When a neutral Mo vacancy (Vac(Mo)) in MoVN2 [P6_3/mmc] (pure-element reservoirs, 32-atom supercell) is calculated with PET-OMat-S (machine-learned potential), the formation energy is 1.74 eV.
When Br substituting for S in zinc-blende ZnS [F-43m] (1 in 16) is calculated with DFT (PBE) (remark: doubtful: it includes the strain energy of another functional's geometry), the energy of substitution is 1.84 eV.
We ran GFN1-xTB (tight binding) on zinc-blende AlP [F-43m] and found that its volume per atom is 21.5 Å³/atom.
As measured, undoped LiCl (Fm-3m) has a band gap of 9.5 eV (approximate, exciton absorption not clearly separated, optical absorption). When S incorporated on the Cl sublattice (S(Cl)) in lithium chloride [R-3m] (doped with 3.7% sulfur and biaxially strained by +1% in the (111) plane) is calculated with PBE+D3(BJ), the computed largest eigenvalue gap in the neighborhood of the Fermi level is 5.049 eV and the computed energy gap between occupied and unoccupied states is 0.309 eV.